1. NbRhCo4 (F-43m): PET-OMat-S (machine-learned potential) compression modulus 196 GPa
2. Ag2ZnSiS2TeSe (P1): DFT (PBEsol) average volume per atom 22.8 Å^3/atom
3. Al4BP5 (R3m): MN15-L electron effective mass 0.35 m_0
4. PO2 (C2): HSE06+D3(BJ) calculated minimum vertical band gap 4.941 eV
5. Ga2Ir3Sr (P6/mmm): DFT (PBEsol) single-crystal elastic constant C44 82.59 GPa, isotropic Poisson ratio (VRH) 0.295, longitudinal sound speed in the polycrystalline material 4.638 km/s, aggregate shear-wave velocity VS 2.501 km/s, ΘD (elastic) 320.5 K
6. PdMoV2 (P4/nmm): r2SCAN+D3(BJ) mean density of states in a window of roughly ±0.2 eV centred on EF 0.689 states/eV per atom
7. AlGa2AuSb4 (C2/m): MACE-MPA-0 (machine-learned potential) G_VRH 10.92 GPa, Hill-averaged Young's modulus 30.27 GPa, isotropic Poisson ratio (VRH) 0.386, longitudinal sound speed in the polycrystalline material 2.868 km/s, aggregate shear-wave velocity VS 1.235 km/s, ΘD (elastic) 142.7 K
8. Pd3Mo (Pmm2): DFT (PBEsol) compression modulus 235 GPa
9. Bi2OSe2 (C2/m): SevenNet-0+D3(BJ) (machine-learned potential) (remark: without LO-TO splitting) highest Γ-point phonon frequency 460 cm-1
10. Ge2In2STe4 (P-3m1): HSE06 hybrid DFT (remark: doubtful) calculated band gap 0.36 eV
11. SnCrO2 (P63/mmc), (11-20)-plane biaxial strain: +1.5%, cell clamped out of plane: DFT-LDA (remark: doubtful: the average over energy may be far from the value at the Fermi level itself, and can even change the other way) mean density of states in a window of roughly ±0.2 eV centred on EF 0.171 states/eV per atom, spin polarization P close to the Fermi level 41.76 %
12. Mo2Ti2N3 (C2/m): HSE06 hybrid DFT (remark: doubtful: it includes the strain energy of another functional's geometry) formation enthalpy -1.04 eV/atom
13. AgLi2Cl3 (Immm): BEEF-vdW (remark: doubtful: the result may have an error that comes from the set-up or the analysis; without LO-TO splitting) highest Γ-point phonon frequency 416 cm-1
14. NbCs3SeTe3 (R3m): DFT (PBEsol) single-crystal elastic constant C44 4.85 GPa
15. Pt2IrTi (P4/mmm): r2SCAN meta-GGA unit-cell parameter a 3.861 Å, c 3.952 Å, ρ_calc 17.76 g/cm³, average nearest-neighbor distance 2.730 Å, average distance between Pt and its 12 nearest neighbours 2.752 Å
16. chalcopyrite ZnSiN2: HSE06+BSE real part of the complex refractive index at 589 nm with excitonic effects 2.335 [expt.: ZnSiN2 (Pna21): refractive index = 2.179 (film, at 676.4 nm, in the basal plane, TE min guided mode, assumed to be n_x)]
17. CdZnRbBO3Cl2 (R3): HSE06 hybrid DFT average volume per atom 23.9 Å^3/atom
18. InTlSeBr6 (I-4): G0W0+BSE real part of the complex refractive index at 589 nm with excitonic effects 2.534
19. TiHf5S6 (P-62m), (0001) in-plane biaxial strain of +1%: r2SCAN meta-GGA (remark: without LO-TO splitting) highest Γ-point phonon frequency 356 cm-1
20. Nb2TaS6H3 (Cm): rVV10 (remark: without LO-TO splitting) highest Γ-point phonon frequency 1398 cm-1
21. Mn8CN (Fm-3m): HSE06 hybrid DFT formation enthalpy 0.11 eV/atom
22. AlZn3 (C2/m), (010) in-plane biaxial strain of -1%: HISS calculated band gap 0.00 eV
23. CuNiZrSi2 (I-4m2), [100] axis strained uniaxially by +1.2%: r2SCAN meta-GGA c 9.874 Å, ρ_calc 6.427 g/cm³, average nearest-neighbor distance 2.410 Å, shortest Si–X distance (X in the first shell) 2.287 Å, first-shell Si bond distance (max.) 2.311 Å, mean transverse strain ε_trans -0.335 %
24. TlHBr2 (I4/mcm): HSE06 hybrid DFT calculated band gap 3.11 eV